Calculated properties

According to ωB97M-V//ωB97X-D3(BJ), the gas-phase dissociative electron attachment e⁻ + MgCp(SiH3) → MgCp + SiH3⁻ (remark: not checked against measurements) has a thermodynamic energy threshold E<sub>thr</sub> at 0 K of 1.29 eV.
According to r²SCAN+rVV10, the band of the C-C stretch of CH3 bonded to C (mixed with the rock of CH3 bonded to C; skeletal bend at C bonded to three C and N; the highest in wavenumber of 3 such; 4 modes per cell) at the reacting site after the step O-H* + Mo(NtBu)2(NMe2)2 → O-Mo(NtBu)2(NMe2)* + HNMe2 on low-cristobalite SiO<sub>2</sub>(101) (single-silanol coverage: 4.9 nm⁻²) (in-plane cell area of 1.6 nm²) (remark: such values missed their lab check in r2SCAN+rVV10; the product may have lower forms) has a harmonic vibrational frequency of the band's lowest mode of 1228 cm-1 and a highest harmonic frequency in the band of 1241 cm-1.
According to transition-state theory on RPBE with PBEsol's prefactor, a single P adatom on Rh(110) (remark: the same calculation in r2SCAN+rVV10 missed its lab check on barriers) has a Γ<sub>hop</sub> per path in the second easiest direction at 25 °C of 2.9e-05 s⁻¹, a Γ<sub>hop</sub> per path in the second easiest direction at 100 °C of 0.074 s⁻¹, a Γ<sub>hop</sub> per path in the second easiest direction at 250 °C of 560 s⁻¹ and a Γ<sub>hop</sub> per path in the second easiest direction at 400 °C of 78000 s⁻¹.
According to rev-vdW-DF2, the reaction AlH(CH3)2* → AlH(CH3)* + CH3* on Al/Rh-terminated RhAl(110) precovered with 3.0 CH2CHCH2 per nm² (1.01 nm² cell) (remark: the saddle has no imaginary mode on a rigid slab) has a TS Al···C distance (bond cleavage) of 3.19 Å, a Q<sub>ads</sub>^TS (Bader, net) of 0.23 e and a ZPE difference between transition state and initial state of -0.02 eV.
According to DFT (r2SCAN), an O atom (bonded to 2 Ga and 2 Zn; 2.12 Å from the defect) at interstitial H (charge +1; as a hydroxyl; nearest metals Zn at 2.4 Å, Ga at 2.4 Å, Ga at 2.5 Å, Zn at 2.6 Å and Ga at 2.7 Å) in amorphous Ga-Zn oxide (Ga:Zn = 2:1) (remark: not checked against measurements; a learned potential made the glass; without the cell's charged background, about 0.2 eV higher per unit of positive charge; with the core hole its sign may differ) has an O 1s binding energy shift in the initial-state approximation, relative to the O mean in the pristine film of -0.18 eV and an initial-state O 1s core-level binding energy shift relative to the same atom in the defect-free structure of 0.08 eV.
At the hybrid DFT (HSE06) level, a silver interstitial defect in wurtzite gallium nitride (P6<sub>3</sub>mc, #186) (charge +2, spin 1/2, about Cs symmetry, nucleus: Ga with 4 N at 1.85 to 2.11 Å, 1 Ag at 2.35 Å and 3 Ga at 2.58 to 2.67 Å, part of the defect, 3.54 Å from the atom with the most spin) shows an e²qQ/h for ⁶⁹Ga of -41.4 MHz, an EFG asymmetry parameter η of 0.86, a spin density integrated over the atom's Voronoi cell of 0.000 electrons, a PAW-sphere s spin population of the atom of 0.001 electrons, a N<sub>p</sub>↑ − N<sub>p</sub>↓ in the atom's PAW sphere of -0.002 electrons and a d contribution to the site's PAW-sphere spin magnetisation of 0.001 electrons.
At the DFT (r2SCAN) level, a hydrogen interstitial defect next to an indium vacancy defect in CuAu-I ordered InGaAs<sub>2</sub> (P-4m2, #115) (In and Ga in alternate (001) planes (the real alloy is mostly random), charge -1, Cs symmetry, local vibrational mode: the 2nd highest of 3, a bend or wag of H across its bond to As) (remark: a nearby empty level may soften the modes too much) shows a harmonic wavenumber ν̃ of 582 cm-1, an ω<sub>harm</sub> (64-site cell, 1 k-point) of 606 cm-1 and a wavenumber ν̃ in the harmonic approximation for ²H on the defect's H site of 418 cm-1.
At the r²SCAN ΔSCF on r²SCAN+rVV10 geometries level, an O atom (in C5H7O2; bonded to C; accepting 3 H bonds from O) of reacted acetylacetone (enol) (split into C5H7O2 (on Hf) and H (on O)) on hydroxylated (-111) surface of monoclinic HfO<sub>2</sub> (2.3 terminal OH/nm², 2.3 bridging OH/nm², 2.3 H<sub>2</sub>O/nm²) (areal coverage of 0.76 per square nanometer) (remark: its lab check passed, but had no case like this; other products may be lower) shows an E<sub>B</sub>(O 1s) (adsorbate-free surface E<sub>vac</sub> = 0, calibrated to one experimental line) of 536.21 eV, an O 1s core-level shift with respect to the substrate line of 1.48 eV, an O 1s CLS in the initial-state approximation, relative to the substrate peak of 0.72 eV and a final-state contribution to the O 1s core-level shift relative to the substrate peak of 0.76 eV.
At the r²SCAN+rVV10 on r²SCAN geometries level, one impact of a neutral 25 eV Br atom on Si(100)-(2×1) with Br-saturated dimers (1 Br on each dimer Si) (normal incidence, aimed 0.1 Å from the highest Si atom, on a line passing 0.77 Å from an Br 2.1 Å above the top and 0.10 Å from an Si at the top, slab at 0 K) (remark: not checked against measurements; one trajectory, not a mean) shows a net reaction energy of the Br impact, relaxed slab with Br and all ejecta at rest, against the untouched slab and free projectile of 4.13 eV.
At the RPBE//rev-vdW-DF2 level, the reaction Hf(N(CH3)2)(NH2)(Cp)* + H* → Hf(NH2)(Cp)* + HN(CH3)2* on Hf/N-terminated HfN(100) (remark: the saddle is only one stage's, and another may be higher; DFT didn't follow the whole path) shows an activation energy E<sub>a</sub> (reference: reactants adsorbed separately) of 2.04 eV.
According to optB88-vdW//rev-vdW-DF2, the reaction cyclo[C(CH3)(SiCl)CHCHCHCH]* → (MeCp)* + SiCl* on Si-terminated PtSi(011) (axes b < a < c) (remark: the same calculation in rev-vdW-DF2 missed its lab check; the surface itself rearranges) has an activation energy (E<sub>a</sub>) relative to the adsorbed reactant state of 0.54 eV.
At the r²SCAN with HSE06 band edges level, aluminum-site magnesium in InAl<sub>3</sub>As<sub>4</sub> (P-43m, #215) (chemically ordered alloy) (remark: this method missed its lab check) shows a highest stable charge state of 0.00 e and a lowest stable net charge of -1 e.
At the r²SCAN+rVV10 level, a vacant oxygen site near the boundary between amorphous SiO<sub>2</sub> and the (-201) face of β-phase Ga<sub>2</sub>O<sub>3</sub> (2.9 Å into the β-Ga2O3 from interface 1, total charge 0, reaction: the O vacancy + H2 → 2 H on its cations) (remark: one path at one site in one model; not checked against measurements) shows a ΔE‡ (forward) of 0.38 eV, a reverse barrier of 1.40 eV and an energy change of the reaction (products minus reactants) of -1.02 eV.
According to r²SCAN ΔSCF on r²SCAN+rVV10 geometries, an O atom (bonded to 3 Ir of the surface; one of 2 alike) of the adsorbed product of the step O2 → O* + O* (O2 dissociates at its O-O bond) on Ir(111) (clean surface) (areal coverage of 0.98 per square nanometer) (remark: the product may have lower forms) has a BE(O 1s) relative to the Fermi edge with single-line experimental calibration of 530.08 eV.
At the r²SCAN+rVV10 on rescaled r²SCAN geometries level, F at a vacancy trap on the Nb sublattice of niobium monocarbide (Fm-3m, #225) (F adjacent to 5 Nb and 7 C, with off-site displacement of host C) (remark: not checked against measurements) shows an interstitial F–vacancy binding energy without zero-point correction (positive = attractive) of 3.60 eV and a trapping energy of interstitial fluorine at the vacancy (positive if trapping is favourable, including r2SCAN zero-point energy) of 3.61 eV.
According to transition-state theory on r²SCAN+rVV10, the reaction O-H* + InMe2(dmp) → O-InMe(dmp)* + CH4 (first ligand exchange; dmp = 3-dimethylaminopropyl) on hydroxylated wurtzite ZnO(0001) surface with a bridging OH density of 5.6 nm⁻² (A = 1.08 nm² per surface cell) (remark: this method missed its lab check on barriers; the polar slab has an unscreened field) has a log10 k<sub>int</sub> (k<sub>int</sub> in s⁻¹, from an intermediate) at 100 °C of 1.3, a log10 k<sub>int</sub> (k<sub>int</sub> in s⁻¹, from an intermediate) at 200 °C of 3.7, a log10 k<sub>int</sub> (k<sub>int</sub> in s⁻¹, from an intermediate) at 300 °C of 5.3 and a log10 k<sub>int</sub> (k<sub>int</sub> in s⁻¹, from an intermediate) at 400 °C of 6.5.
According to r²SCAN+rVV10//rev-vdW-DF2, formation of adsorbed CH<sub>3</sub>CH(CH<sub>3</sub>)CH<sub>3</sub> from Al(CH<sub>3</sub>CH(CH<sub>2</sub>)CH<sub>3</sub>)* and H*, leaving Al*, on the Al-terminated Ni<sub>2</sub>Al<sub>3</sub>(10-11) facet (remark: this method puts whole depositions too far uphill) has a reaction energy E<sub>rxn</sub>, non-interacting separate adsorbates of 0.23 eV.
According to r²SCAN-D4/SMD//B3LYP-D4, the aqueous reaction with reactants H<sub>2</sub>O and Si(OH)<sub>3</sub>(CF<sub>3</sub>) and products CHF<sub>3</sub> and Si(OH)<sub>4</sub> (1 M undissociated species in pure water, implicit solvent only) (remark: checked against only a few measurements) has a Gibbs free energy of reaction at 25 °C of -136.5 kJ/mol.
At the rev-vdW-DF2//r²SCAN+rVV10 level, the reaction SbH* → Sb* + H* (decomposition of an adsorbed fragment; the group's H moves to a surface Ge atom that is three or more bonds from its site) bridging neighbouring atoms of two dimers in one row (Ge and Ge) on otherwise clean germanium (001)-(2×1) surface (A = 2.56 nm² per surface cell) (remark: r2SCAN+rVV10 missed its lab check on barriers) shows an activation energy barrier (E<sub>a</sub>) of 1.03 eV and a reverse barrier of 1.35 eV.
According to r²SCAN ΔSCF on r²SCAN+rVV10 geometries, a Ta atom (in C6H18N3Ta; bonded to 3 N, and to 3 O of the surface) of the adsorbed product of the step O-H* + O-Ta(NMe2)4* → (O)2Ta(NMe2)3* + HNMe2 (earlier: Ta(NMe2)5 binds at O-H and loses NMe2 as HNMe2) on hydroxylated (0001) slab of hexagonal La<sub>2</sub>O<sub>3</sub> (OH coverage: 10.0 nm⁻²) (areal coverage of 0.83 per square nanometer) (remark: its lab check passed, but had no case like this; one of several forms of this termination; the surface is metastable, as it has a lower form; its calibration, in a metal, may not carry over; the product may have lower forms; a little less sure, as it converged slowly; less sure for a transition metal in a compound) has an E<sub>B</sub>(Ta 4f7/2) (adsorbate-free surface E<sub>vac</sub> = 0, calibrated to one experimental line) of 28.16 eV.
At the DD-PBE0 on HSE06 geometries level, hafnium-site cobalt in hafnon (hafnium silicate) (charge -2, spin 3/2, about Cs symmetry, nucleus: O with 1 Si at 1.60 Å, 1 Co at 2.05 Å and 1 Hf at 2.16 Å, 2.05 Å from the atom with the most spin) shows a ¹⁷O isotropic hyperfine coupling constant of -16.2 MHz, a ¹⁷O dipolar hyperfine coupling T (A∥ = a<sub>iso</sub> + 2T) of -2.16 MHz and a spin density integrated over the atom's Voronoi cell of 0.029 electrons.
According to HSE06-D3(BJ) on r²SCAN+rVV10 geometries, one Br atom on free-standing graphene with a divacancy (remark: barely checked against measurements) has an E<sub>b</sub> (most stable site, vs. free atom, positive when bound) of 0.94 eV, an E(adsorbed) − E(sheet) − ½E(Br<sub>2</sub>), deepest site of 0.21 eV and an energy relative to an adatom on the pristine sheet, at its deepest site of -0.36 eV.
According to transition-state theory on RPBE//r²SCAN+rVV10, the etch step (*C)2(*CH)CH + H2O(g) → (*C)2(*CH)C(OH) + H2(g) (H2O replacing H) on H-terminated diamond(100)-(2×1), one H per dimer atom (simulation cell of 1.01 nm²) (remark: r2SCAN+rVV10 missed its lab check on barriers) has a log10 of the forward rate per vacant site (s⁻¹) from the gas at a reactant partial pressure of 1 Torr and 25 °C of -66.2, a log10 of the forward rate per vacant site (s⁻¹) from the gas at a reactant partial pressure of 1 Torr and 250 °C of -35.7 and a log10 of the forward rate per vacant site (s⁻¹) from the gas at a reactant partial pressure of 1 Torr and 600 °C of -19.2.
At the DFT (r2SCAN) level, Al at the coincidence interface of Cu(111) with W(110) (one solute atom per 1.11 nm², matched at 10:8 surface cells, rotated by 5.3°, W strained by -0.3% and -2.3%) (remark: not checked against measurements; an idealized interface, with no sites tried inside the W) shows an E<sub>seg</sub> at the most favorable segregation site, relative to a substitutional site in bulk Cu (negative if bound) of -0.20 eV.
According to transition-state theory with Eckart tunneling on r²SCAN-D4//ωB97X-D3(BJ), the gas-phase protolysis Pt(CH3)2(cod) + PH3 → Pt(CH3)(PH2)(cod) + CH4 (cod: 1,5-cyclooctadiene) (remark: the same calculation in ωB97M-V missed its lab check on rates) has a log₁₀[k<sub>∞</sub>(100 °C)/(cm³ molec⁻¹ s⁻¹)] of -27.7, a log₁₀[k<sub>∞</sub>(200 °C)/(cm³ molec⁻¹ s⁻¹)] of -24.9, a log₁₀[k<sub>∞</sub>(300 °C)/(cm³ molec⁻¹ s⁻¹)] of -23.0 and a log₁₀[k<sub>∞</sub>(400 °C)/(cm³ molec⁻¹ s⁻¹)] of -21.6.
According to ωB97M-V//ωB97X-D3(BJ), the gas-phase dissociation Co(CO)2(NO)(py)⁺ → Co(CO)2(py)⁺ + NO (py: pyridine) (remark: not checked against measurements; spin-contaminated) has an energy change on dissociation at 0 K of 0.77 eV.
According to HSE06 on r²SCAN geometries, a Ga atom (neighbours O at 1.84, 1.92, 2.00 and 2.02 Å; H at 1.75 Å; nearest metal In at 3.04 Å; 1.75 Å from the defect) at an O vacancy holding one H (charge +1; as H on metal; the missing O was bonded to 2 In and 1 Ga; nearest metals Ga at 1.8 Å, In at 2.2 Å, In at 2.3 Å, In at 3.6 Å and Ga at 3.7 Å) in amorphous phase of In-Ga-Zn-O with 3:2:1 cation stoichiometry (remark: such values missed their lab check; a learned potential made the glass) has a quadrupole interaction constant C_Q of the ⁷¹Ga nucleus of -14.0 MHz and an EFG asymmetry parameter η of 0.75.
At the ωB97M-V/C-PCM//B3LYP-D4 level, the aqueous-phase reaction of OH⁻ with Si(OH)<sub>3</sub>-SiH(SiH<sub>3</sub>)<sub>2</sub> (Si cluster model) that breaks the Si-Si bond (with 3 extra explicit water molecules and 1 M etchant, via an associative route) (remark: this method missed its lab check) shows a ΔG of the reactant complex vs. separated reactants (25 °C) of -18.6 kJ/mol, a first transition-state free energy with respect to infinitely separated reactants (silicon–oxygen bond formation and hydrogen transfer, 25 °C) of 30.8 kJ/mol, a ΔG for forming the first intermediate, an adduct, from the separate reactants at 25 °C of 6.5 kJ/mol, a Gibbs energy of the 2nd intermediate with respect to the infinitely separated reactants at 25 °C (bond ruptured, new group attached to the centre) of -53.5 kJ/mol, a ΔG‡ for H transfer via TS3 measured from the separated reactants at 25 °C of -35.2 kJ/mol and a G<sub>rel</sub> of the product complex (25 °C, reference: infinitely separated reactants) of -105.0 kJ/mol.
At the DFT (r2SCAN) level, an excess nitrogen atom in a-W<sub>36</sub>Si<sub>14</sub>N<sub>50</sub> (in one cell, at the highest saddle of the easiest endless path, with nearby atoms W 1.86, W 1.99, W 2.10, W 2.23 Å away) (remark: a learned potential made the glass) shows a net Bader charge of the nitrogen atom of -1.42 e, an approx. partial volume V_N of 15.2 Å3 and a displacement of the most displaced host atom (W) of 0.48 Å.
According to r²SCAN+rVV10, the band of the bend of OH bonded to Ga and In (the 2nd highest in wavenumber of 3 such; one mode per cell) at the reacting site after the step O-H* + O-AlCl2* → (O)2AlCl* + HCl (earlier: AlCl3 monomer binds at O-H and loses Cl as HCl) on amorphous InGaZnO<sub>4</sub> surface with 6.9 OH groups per nm² (in-plane cell area of 1.2 nm²) (remark: such values missed their lab check in r2SCAN+rVV10; one small patch, and a learned potential made the glass; other bonds also changed, which the equation doesn't show; the product may have lower forms) has a band position (harmonic approximation) of 970 cm-1 and a harmonic vibrational frequency upon H-to-D isotopic substitution of 707 cm-1.
According to RPBE//rev-vdW-DF2, Si3H8 adsorbed on Co/Si-terminated CoSi(100) precovered with 13.7 Si per nm² (1.17 nm² cell) (remark: the same calculation in rev-vdW-DF2 missed its lab check on clean surfaces; an adsorbate has partly split; an adsorbed state may be short-lived; it may split as it lands; it binds differently on the clean surface) has a coverage-induced change in adsorption energy from the clean surface (positive if weaker) of 2.40 eV.
According to LAK ΔSCF on r²SCAN geometries, a Ga atom (with a share of the trapped electrons; neighbours O at 1.83, 1.89 and 1.95 Å; nearest metal Ga at 2.52 Å; 1.42 Å from the defect) at an O vacancy (charge 0; the missing O was bonded to 3 Ga; nearest metals Ga at 1.4 Å, Ga at 1.8 Å, Ga at 2.2 Å, Ga at 2.8 Å and Ga at 3.0 Å) in non-crystalline Ga<sub>2</sub>O<sub>3</sub> (remark: not checked against measurements; a learned potential made the glass) has a ΔE<sub>B</sub>(Ga 2p) with respect to the pristine-film Ga average of -0.24 eV.